Simulation summary

Formula & Case & Theory & Result \\
\hline
gaseous BCl3 & name: boron trichloride & ωB97M-V without VV10//ωB97X-D3(BJ) & dipole moment 0.00 D; mean static electronic polarizability 8.30 Å³ \\
gaseous Si(CH2SiMe3)Cl3 & name: trichloro(trimethylsilylmethyl)silane & ωB97M-V without VV10//ωB97X-D3(BJ) & dipole moment 2.47 D \\
gaseous Fe(C5Me5)2 & from the crystal with space group Cmce, 2 formula units per primitive cell & rev-vdW-DF2 & dipole moment 0.00 D; mean Fe-C bond length 2.045 Å \\
gaseous CH2Br2 & name: dibromomethane & ωB97M-V without VV10//ωB97X-D3(BJ) & dipole moment 1.42 D; mean static electronic polarizability 8.60 Å³ \\